Simulation summary

- Zr3TiTe8 (C2/m), neutral Te vacancy (site 1 of 4), 24-atom cell: PBEsol+DMFT largest long-lived d-shell local moment in the paramagnetic state 0.732 Bohr magnetons, max. d-shell μ_inst 1.678 Bohr magnetons
- CeTeCl, film with its surfaces parallel to the (001) planes, about 8 Å thick, with Se for the outermost Te: LDA (VWN) total magnetic moment per atom 0.33 μB/atom